Computed values

amorphous SiO2 with 4.1 OH per nm², Si atom (in C2H7O2Si; bonded to 2 O and C, and to O of the surface) of the adsorbed product of the step O-SiMe(OMe)2* + H2O → O-SiMe(OH)(OMe)* + MeOH (earlier: SiMe(OMe)3 binds at O-H and loses OMe as MeOH), coverage 0.69 per nm² by r²SCAN+rVV10 (remark: one small patch, and a learned potential made the glass; the surface is metastable, as it has a lower form; the product may have lower forms) → shortest bond length Si-O 1.62 Å, longest bond length Si-O 1.66 Å, bond length Si-C 1.84 Å, bond length Si-O (to the surface) 1.64 Å, height above the adsorbate-free surface's top heavy atom 0.7 Å